DFT results

a 4-atom Sn cluster on bare RuAl(110), lowest form found, unreacted with the surface / PBEsol (remark: the same calculation in r2SCAN+rVV10 missed its lab check) / per-atom dissociation energy of the supported cluster into isolated adatoms -0.02 eV / energy cost of splitting off one atom as an isolated adatom 0.17 eV / E_2 + E_2 − EN (adsorbed clusters, N the total number of atoms) 0.18 eV
molybdenum mononitride [Pnma, #62], C at a vacancy trap on the Mo sublattice, C in 1-fold N coordination, displaced host N, vacancy-formation cost included, C sourced from CH₄ → H₂ release, removed Mo to elemental Mo / RPBE on rescaled r2SCAN geometries (remark: not checked against measurements; the defect's cell may have distorted, which slightly raises its energy) / heat of solution without zero-point correction 4.59 eV / solution energy including r2SCAN zero-point energy 4.07 eV
amorphous In-Ga-Zn oxide (In:Ga:Zn = 2:3:1), In atom (bonded to 6 O; 3.89 Å from the defect) at an O vacancy holding one H (charge +1; as H on metal; the missing O was bonded to 2 Ga and 1 Zn; nearest metals Ga at 1.7 Å, Zn at 2.2 Å, Ga at 2.2 Å, Zn at 2.8 Å and Ga at 3.2 Å) / LAK on r2SCAN geometries (remark: such values missed their lab check, which had only other elements; a learned potential made the glass; includes a lasting rearrangement of the glass) / ¹¹⁵In quadrupolar coupling constant C_Q 124 MHz
a regular Si-O bond near the interface of SiO2 on relaxed Si0.25Ge0.75(001), 0.4 Å into the Si0.25Ge0.75 from interface 1, total charge 0, reaction: Si-O + H2 → Si-H + H-O / HSE06 (remark: one path at one site in one model; not checked against measurements) / energy barrier from the initial state to the transition state 2.15 eV
gas-phase dissociative electron attachment e⁻ + Zr(OMe)4(NCMe) → Zr(OMe)4⁻ + MeCN, NCMe: acetonitrile / PBE0-D3(BJ)//ωB97X-D3(BJ) (remark: not checked against measurements) / thermodynamic energy threshold E_thr at 0 K 0.76 eV
F-modified a-InGaZnO₄ (O → 2 F, 7.7 per nm²), initially bare, recoil ejection of InF from the surface, kick along the outward normal to the group InF as a whole with ligands that it shared with its neighbours, which has 2 In-O, 3 In-F and 1 F-Zn bonds to the surface and whose In lies 1.78 Å below the highest atom, 1.16 nm² cell at 0 K, one trajectory after a recoil of 9.486 eV, the departing fragment being the kicked atoms with any ligands that hung on them, less any that have broken away / r2SCAN molecular dynamics (remark: may be off, as the trajectory didn't conserve energy well; a learned potential made the glass) / maximum backward pull on the departing fragment 4.19 eV/Å / rise of the departing fragment at the greatest force 0.55 Å
protonolysis reaction Al(CH₃)₂Cl + (CH₃)₃CNH₂ → Al((CH₃)₃CNH)(CH₃)₂ + HCl in the gas phase / PBE0-D3(BJ)//ωB97X-D3(BJ) / enthalpy change from reactants to products at 298 K 78.6 kJ mol⁻¹
(110)-oriented AlAs surface, otherwise free of adsorbates, reaction SiH3* → SiH2* + H* (decomposition of an adsorbed fragment; the group's H moves to a surface Al atom that is two bonds from its site, and its Si atom bonds to a surface As atom that is three or more bonds from its site) at two bonded surface atoms (Al-SiH3 and As-H), A_cell = 1.36 nm² / r2SCAN+rVV10 (remark: this method missed its lab check on barriers) / activation energy 0.85 eV / ΔE‡_rev 0.81 eV